Computed values

- SrCuAgGeS3Se (P1, no. 1), under an applied pressure of 2 GPa: PET-OMAD-S (machine-learned potential) (remark: without LO-TO splitting) top zone-centre optical mode 390 cm-1
- Cd2GeSe4 (I-42m, no. 121), (001) plane strained biaxially by +1.6%: r2SCAN+D3(BJ)-ATM calculated minimum direct energy gap 1.886 eV
- Pd5InSe (P4/mmm, no. 123): GGA-PBEsol phonon-limited basal-plane resistivity at room temperature 25.00 μΩ-cm, c-axis resistivity due to electron-phonon scattering at room temperature 18.54 μΩ-cm, EPC constant λ 0.230, electron mean free path at room temperature 9.560 nm
- TiHfSSe3 (P3m1, no. 156), under an applied pressure of 1.5 GPa: DFT-LDA electronic density of states near the Fermi level (within about 0.2 eV) 0.193 states/eV per atom
- ZrNi2Cu (I-4m2, no. 119): r2SCAN+rVV10 calculated bandgap 0.00 eV
- InGa2Zn (R-3m, no. 166), with the lattice vectors of InGa2Al: r2SCAN+SOC calculated bandgap 0.00 eV
- ordered W1.5Mo1.5Al (P-4m2, no. 115): PET-OMat-S (machine-learned potential) compression modulus 225 GPa
- ordered In0.2Al0.8Sb (I-4, no. 82): MACE-MPA-0 (machine-learned potential) lowest zone-center optical phonon frequency (negative if imaginary) 66.14 cm-1